First-principles data

At the r2SCAN+rVV10//rev-vdW-DF2 level, the reaction SiH3Cl* → SiH2Cl* + H* on Si-terminated Mo3Si(110) precovered with 3.7 PF3 per nm² (1.35 nm² cell) (remark: the same calculation in rev-vdW-DF2 missed its lab check on clean surfaces' barriers; the layer rearranges into a higher form than its reference, and a lower one may exist) shows an energy barrier for the surface reaction from the adsorbed initial state of 0.27 eV, an ETS − E(separately adsorbed products) of 0.32 eV, an apparent activation energy relative to the gas-phase reactant of -0.78 eV and an ETS(covered) − ETS(clean), both relative to the gas phase of 0.71 eV.
According to r2SCAN+rVV10//rev-vdW-DF2, Ru(CH2CHCHCH2)(CO)3(a) → Ru(CH2CHCHCH2)(CO)2(a) + CO(a) on the ruthenium (0001) surface (remark: the same calculation in rev-vdW-DF2 missed its lab check; a ligand is bound by another atom than usual) has an energy barrier for the surface reaction from the adsorbed initial state of 0.76 eV.
According to RPBE//rev-vdW-DF2, the reaction H2O* → OH* + H* on Rh(211) precovered with 5.6 Cl per nm² (1.07 nm² cell) has an energy barrier for the surface reaction from the adsorbed initial state of 1.24 eV, an ETS − E(separately adsorbed products) of 0.70 eV, an apparent activation energy relative to the gas-phase reactant of 1.04 eV and an ETS(covered) − ETS(clean), both relative to the gas phase of 0.40 eV.
According to optB88-vdW//rev-vdW-DF2, the surface reaction in which Ir(cod)(Cp)* splits into Ir(cyclo[CCH2CH2CHCHCH2CH2CH])(Cp)* and H* on an Ir(100) slab (cod: 1,5-cyclooctadiene) (remark: the same calculation in rev-vdW-DF2 missed its lab check) has an energy barrier for the surface reaction from the adsorbed initial state of 0.77 eV and an apparent activation energy relative to the gas-phase reactant of -0.94 eV.
According to RPBE//rev-vdW-DF2, the elementary step Si₂Cl₆* → SiCl₂SiCl₃* + Cl* on the Si termination of C54-TiSi₂(111) at 8.8 nm⁻² Si precoverage (1.36 nm² cell) (remark: DFT didn't follow the whole path; the reactant is unbound in this method, so this means little) has an energy barrier for the surface reaction from the adsorbed initial state of 0.86 eV.
According to r2SCAN+rVV10//rev-vdW-DF2, the decomposition of Si3H8* to SiH3SiH2* + SiH3* on amidinate-covered Co/Si-terminated CoSi(100) at 1.3 iPr-amd/nm² (1.56 nm² cell, iPr-amd: N,N'-diisopropylacetamidinate) (remark: the same calculation in rev-vdW-DF2 missed its lab check on clean surfaces' barriers; an adsorbate has partly split; an adsorbed state may be short-lived; it may split as it lands; the slab's lower magnetic state isn't used) has an energy barrier for the surface reaction from the adsorbed initial state of 0.47 eV.
At the rev-vdW-DF2 level, the reaction cyclo[C(CHCH3)CHCHCHCH]* → cyclo[C(CHCH2)CHCHCHCH]* + H* on Al-terminated Ni2Al3(10-11) (remark: this method missed its lab check) shows an energy barrier for the surface reaction from the adsorbed initial state of 1.27 eV and an apparent activation energy relative to the gas-phase reactant of -1.59 eV.
At the rev-vdW-DF2 level, the reaction Hf(HCl)Cp(NH)Cl2* → HfCp(NH)Cl2* + HCl* on Hf/N-terminated HfN(100) (remark: this method missed its lab check; an adsorbate's ring lies on the surface, and has nearly left its metal; the barrier may be far too high, as the path may not begin at the reactant's lowest pose; only an estimate, as no saddle converged; a reactant or product has no intact minimum) shows an energy barrier for the surface reaction from the adsorbed initial state of 0.52 eV.
According to rev-vdW-DF2, the reaction AlH(CH3)2* → Al(CH3)2* + H* on Al-terminated γ-TiAl(110) precovered with 7.3 Br per nm² (slab area 1.37 × 10⁻¹⁴ cm² per cell) (remark: this method missed its lab check on clean surfaces' barriers; the surface itself rearranges; the layer has a lower arrangement that the search missed; the barrier may be too high, as the path starts above the reactants' lowest state; the saddle has no imaginary mode on a rigid slab; may include a further rebuilding of the surface) has an energy barrier for the surface reaction from the adsorbed initial state of 0.95 eV.
According to r2SCAN+rVV10//rev-vdW-DF2, CH2NH2* → CH2NH* + H* on the Si-terminated Mo5Si3(110) surface (remark: the same calculation in rev-vdW-DF2 missed its lab check) has an energy barrier for the surface reaction from the adsorbed initial state of 1.03 eV.
At the r2SCAN+rVV10//rev-vdW-DF2 level, the surface reaction NH3_ads → NH2_ads + H_ads on Mo(110) with 3.6 × 10¹⁴ cm⁻² of preadsorbed PF3 (slab area 1.12 × 10⁻¹⁴ cm² per cell) (remark: the same calculation in rev-vdW-DF2 missed its lab check on clean surfaces' barriers) shows an energy barrier for the surface reaction from the adsorbed initial state of 0.93 eV, an ETS − E(separately adsorbed products) of 1.53 eV and an ETS(covered) − ETS(clean), both relative to the gas phase of -0.21 eV.
According to optB88-vdW//rev-vdW-DF2, CH3CHO* → CH3CO* + H* on the Al-terminated NiAl(100) surface (remark: the same calculation in rev-vdW-DF2 missed its lab check) has an energy barrier for the surface reaction from the adsorbed initial state of 0.63 eV and an apparent activation energy relative to the gas-phase reactant of -1.96 eV.
At the RPBE//rev-vdW-DF2 level, the reaction CHCHCHCHC* → CCHCHCHC* + H* on Al/Ru-terminated RuAl(110) shows an energy barrier for the surface reaction from the adsorbed initial state of 0.02 eV.
According to RPBE//rev-vdW-DF2, the reaction cyclo[C(CH3)(SiI)CHCHCHCH]* → cyclo[C(CH3)(Si)CHCHCHCH]* + I* on Sc/Si-terminated ScSi(010) (axes c < a < b) (remark: the top lies below the separated reactants or products) has an energy barrier for the surface reaction from the adsorbed initial state of -0.02 eV.
At the r2SCAN+rVV10//rev-vdW-DF2 level, the reaction CH3CNHCH3* → CH3CNHCH2* + H* on Co/Si-terminated CoSi2(110) (remark: the same calculation in rev-vdW-DF2 missed its lab check) shows an energy barrier for the surface reaction from the adsorbed initial state of 0.97 eV.